compound; space group; functional; result
Ti3GeO8; P4122, no. 91; DFT-r2SCAN; "G-modulus 68 GPa; elastic modulus 184 GPa"
TaW2Pt; P4/nmm; DFT-r2SCAN; "mass density 18.97 g/cm³; cohesive energy (E_coh) 7.72 eV/atom; total density of states (TDOS) at E_F 0.305 per eV per atom"